Computed values

[r2SCAN ΔSCF] AlN, Hf–O defect pair (HfAl–ON), charge -2, atom: Hf with 1 O at 2.09 Å and 3 N at 2.12 to 2.15 Å, part of the defect (remark: such values missed their lab check, which had only other elements; the frozen core may make Hf's shifts 10 to 20% too large): Hf 4f XPS chemical shift vs. Hf on the Al site (q = +1) = -2.99 eV, Hf 4f initial-state CLS vs. Hf_Al (q = +1) = -2.42 eV, Hf 4f XPS shift due to final-state effects (referenced to hafnium substituting for aluminum in the +1 charge state) = -0.57 eV
[HSE06 ΔSCF] amorphous HfO2 on amorphous SiO2, Hf atom (bonded to 7 O at 2.02 to 2.71 Å; bonded to the added O; 1.6 Å into the amorphous HfO2 from the interface) at interstitial O (charge 0; 1.8 Å into the amorphous HfO2 from the interface) in a stack (remark: atoms' shifts narrowly missed their lab check; one small model of the interface; includes a wider rearrangement of the stack; atoms move off their sites; the frozen core made Hf's shifts 21% too large in test molecules): XPS binding-energy shift of Hf 4f from the same atom's defect-free value = 0.21 eV
[PBEsol ΔSCF on r2SCAN geometries] TiN(001)/m-HfO2(010)/TiN(001) stack, Hf atom (bonded to 4 O at 2.04 to 2.17 Å, 1 C at 2.07 Å and 1 N at 2.32 Å; bonded to the added C; 2.3 Å into the monoclinic HfO2(010) from the electrode's outer plane) at interstitial C (2.1 Å into the monoclinic HfO2(010) from the electrode's outer plane) in a stack (remark: atoms' shifts narrowly missed their lab check; one small model of the interface; the stack has a lower, rebuilt form; includes a wider rearrangement of the stack; atoms move off their sites; without the defect, a final state screened by an electron from the metal, up to 1 eV under the poorly screened one; the frozen core made Hf's shifts 21% too large in test molecules): XPS binding-energy shift of Hf 4f from the same atom's defect-free value = -0.39 eV, Hf 4f chemical shift due to initial-state effects, relative to the same atom in the defect-free system = -0.65 eV, Hf 4f chemical shift due to final-state effects, relative to the same atom in the defect-free system = 0.26 eV
[r2SCAN ΔSCF on HSE06 geometries] amorphous HfO2 on amorphous InGaZn4O7, Hf atom (bonded to 5 O at 2.03 to 2.46 Å and 1 N at 2.08 Å; bonded to the added N; 0.3 Å into the amorphous HfO2 from the interface) at an O vacancy with added N (charge -1; 0.9 Å into the amorphous InGaZn4O7 from the interface) in a stack (remark: atoms' shifts narrowly missed their lab check; one small model of the interface; the frozen core made Hf's shifts 21% too large in test molecules): XPS binding-energy shift of Hf 4f from the same atom's defect-free value = -0.46 eV
[HSE06 ΔSCF on r2SCAN geometries] HfZrO4 (space group Pc), La on Zr's site next to a vacancy of O, polar orthorhombic phase, Hf and Zr in alternate (001) planes, charge -1, on the O site with 2 Zr at 2.04 to 2.16 Å and 1 Hf at 2.13 Å, atom: Hf with 6 O at 2.05 to 2.26 Å, 2.2 Å from the defect (remark: such values missed their lab check, which had only other elements; the frozen core may make Hf's shifts 10 to 20% too large): change in hafnium 4f binding energy from its perfect-crystal value = -1.12 eV
[PBEsol ΔSCF on HSE06 geometries] La-doped HfO2/SiO2 on Si(001), Hf atom (bonded to 6 O at 2.04 to 2.23 Å; 4.7 Å into the amorphous HfO2 from the SiO2/HfO2 interface nearest the channel's lower face) in a stack (remark: atoms' shifts narrowly missed their lab check; one small model of the interface; a final state kept from drawing electrons into an empty level; the frozen core made Hf's shifts 21% too large in test molecules): EB − ⟨EB⟩ for Hf 4f (average taken inside the amorphous HfO2) = 0.27 eV, initial-state contribution to the Hf 4f core-level shift relative to the mean line inside the amorphous HfO2 = 0.28 eV, final-state contribution to the Hf 4f core-level shift relative to the mean line inside the amorphous HfO2 = -0.01 eV
[r2SCAN ΔSCF on HSE06 geometries] Hf0.5Zr0.5O2 (orthorhombic, (100) orientation) on SiO2 (amorphous), Hf atom (bonded to 6 O at 2.00 to 2.19 Å; 2.4 Å from the defect's centre; 3.4 Å into the orthorhombic Hf0.5Zr0.5O2 from the interface) at an O vacancy (charge +2; 4.5 Å into the orthorhombic Hf0.5Zr0.5O2 from the interface) in a stack (remark: atoms' shifts narrowly missed their lab check; one small model of the interface; the alloy is an ordered stand-in; the frozen core made Hf's shifts 21% too large in test molecules): hafnium 4f binding-energy shift relative to the mean line inside defect-free orthorhombic Hf0.5Zr0.5O2 = 0.16 eV
[r2SCAN ΔSCF on HSE06 geometries] amorphous HfO2/amorphous InGaZnO4 heterostructure, Hf atom (bonded to 6 O at 1.98 to 2.34 Å; 2.3 Å from the defect's centre; 0.8 Å into the amorphous HfO2 from the interface) at an O vacancy (charge 0; 1.9 Å into the amorphous HfO2 from the interface) in a stack (remark: atoms' shifts narrowly missed their lab check; one small model of the interface; includes a wider rearrangement of the stack; atoms move off their sites; the carrier is trapped on other atoms nearby; the frozen core made Hf's shifts 21% too large in test molecules): core-level shift (CLS) of Hf 4f from its mean binding energy inside the pristine (defect-free) amorphous HfO2 = -0.44 eV
[HSE06 ΔSCF on r2SCAN geometries] bixbyite In2O3 (space group #206), Hf–Mg defect pair (HfIn–MgIn), charge 0, on the In site with 6 O at 2.13 to 2.23 Å and the In site with 6 O at 2.18 Å, atom: Hf with 6 O at 2.04 to 2.18 Å, part of the defect (remark: such values missed their lab check, which had only other elements; the frozen core may make Hf's shifts 10 to 20% too large): Hf 4f XPS chemical shift vs. Hf on the In site (q = +1) = -0.45 eV